Calculated properties

| compound | system | theory | remark | number of conduction electrons per impurity atom |
|---|---|---|---|---|
| MgZnO2 in space group Pmc2₁ with 3.12% In substitution on the Zn sublattice, 6.6×10²⁰ cm⁻³ | ordered alloy supercell, periodic charge-neutral doping, pristine r2SCAN lattice constants, SOC not included | TASK on r2SCAN geometries | not checked against measurements | 1 |